Simulation summary

- hexagonal ordered SrBr1.5I0.5 [P-6m2, no. 187], +2.25% biaxial strain in the (10-10) plane: DFT (LDA) lattice constant c 12.18 Å, density 3.234 g/cm³, mean distance to the nearest neighbour 2.977 Å, shortest distance from Br to its first shell of neighbours 2.926 Å, longest distance from Br to its first shell of neighbours 2.972 Å, strain normal to the (10-10) plane -2.308 %
- Pt2Bi [P4/nmm], -0.5% biaxial strain in the (100) plane: DFT-PBE lattice constant c 7.423 Å, density 16.56 g/cm³, mean distance to the nearest neighbour 2.829 Å, shortest distance from Pt to its first shell of neighbours 2.787 Å, longest distance from Pt to its first shell of neighbours 2.937 Å, strain normal to the (100) plane 0.865 %